Task: estimate the HSE06 result for the complex formed by C replacing O and Nb replacing Hf in monoclinic HfO$_{2}$ (P2$_{1}$/c) (charge +2, spin 1/2, on the O site with 3 Hf at a mean 2.08 Å, about C1 symmetry, nucleus: Nb with 6 O at 1.99 to 2.19 Å and 1 C at 2.02 Å, part of the defect, 2.02 Å from the atom with the most spin) (remark: not checked against measurements).
Answer: quadrupole coupling eQVzz/h of ⁹³Nb 121 MHz and field-gradient asymmetry η 0.50